Simulation summary

According to r2SCAN ΔSCF on r2SCAN+rVV10 geometries, an Al atom (in C4H10AlO; bonded to O and C, and to 2 Ir of the surface) of the adsorbed product of the step AlMe2(OiPr) → AlMe(OiPr)* + Me* on bare Ir(111) (coverage 0.98 per nm²) (remark: its lab check passed, but had no case like this; its calibration, in a metal, may not carry over; the product may have lower forms) has a binding energy of the Al 2p3/2 photoemission line (zero at the Fermi level, calibrated using one measured line) of 72.44 eV.
At the r2SCAN ΔSCF on r2SCAN+rVV10 geometries level, a surface Al atom (bonded to 3 O, and to F of the adsorbate; 0.3 Å above the adsorbate-free surface's top heavy atom; one of 3 alike) beside intact adsorbed TiF4 on clean (0001)-oriented α-Al2O3 surface (adsorbate coverage of 0.73 per nm²) (remark: its lab check passed, but had no case like this; partly dissociated, with a bond stretched by over 18%; its calibration, in a metal, may not carry over) shows an EB(Al 2p3/2) (adsorbate-free surface E_vac = 0, calibrated to one experimental line) of 79.14 eV.
At the r2SCAN ΔSCF on r2SCAN+rVV10 geometries level, a surface Al atom (bonded to 3 N, and to N of the adsorbate; 1.6 Å below the adsorbate-free surface's top heavy atom; one of 2 alike) beside intact adsorbed Hf(NMe2)4 on (0001) surface of AlN with three fluorine atoms for every four outermost aluminum atoms (adsorbate coverage of 1.00 per nm²) (remark: its lab check passed, but had no case like this; the slab has an unscreened polarization field; partly dissociated, with a bond stretched by over 18%; the slab's own field lowers the top's lines by roughly 0.55 eV against the substrate's; its calibration, in a metal, may not carry over; a bond of the surface opens) shows an EB(Al 2p3/2) (adsorbate-free surface E_vac = 0, calibrated to one experimental line) of 80.09 eV.
At the PBEsol ΔSCF on r2SCAN+rVV10 geometries level, an Al atom (in C4H10AlO; bonded to O and C, and to 3 Cu of the surface) of the adsorbed product of the step AlMe2(OiPr) → AlMe(OiPr)* + Me* on Cu(111) (clean surface) (adsorbate coverage of 1.14 per nm²) (remark: its lab check passed, but had no case like this; its calibration, in a metal, may not carry over; the product may have lower forms) shows a binding energy of the Al 2p3/2 photoemission line (zero at the Fermi level, calibrated using one measured line) of 72.87 eV.
According to PBEsol ΔSCF on r2SCAN+rVV10 geometries, an Al atom (in C2H6Al; bonded to 2 C, and to 2 O of the surface) of the adsorbed product of the step AlMe3 → AlMe2* + Me* on W(110), with half a layer of O in threefold hollows (2×1) (coverage 0.88 per nm²) (remark: its lab check passed, but had no case like this; its calibration, in a metal, may not carry over; the product may have lower forms) has a binding energy of the Al 2p3/2 photoemission line (zero at the Fermi level, calibrated using one measured line) of 73.25 eV.
At the r2SCAN ΔSCF on r2SCAN+rVV10 geometries level, an Al atom (in AlCl2; bonded to 2 Cl, and to 3 Ta of the surface) of the adsorbed product of the step AlCl3 → AlCl2* + Cl* on Ta(110) (clean surface) (adsorbate coverage of 0.81 per nm²) (remark: its lab check passed, but had no case like this; its calibration, in a metal, may not carry over; the product may have lower forms) shows a binding energy of the Al 2p3/2 photoemission line (zero at the Fermi level, calibrated using one measured line) of 73.36 eV.
At the RPBE ΔSCF on r2SCAN+rVV10 geometries level, a surface Al atom (bonded to 9 Al, and to O of the adsorbate; level with the adsorbate-free surface's top heavy atom) beside reacted W(CO)6 (split into C6O5W (on Al) and O (on Al)) on Al(111) (clean surface) (adsorbate coverage of 0.91 per nm²) (remark: its lab check passed, but had no case like this; other products may be lower) shows a binding energy of the Al 2p3/2 photoemission line (zero at the Fermi level, calibrated using one measured line) of 73.08 eV and an EB(Al 2p3/2) − EB(substrate Al 2p3/2) of 0.44 eV.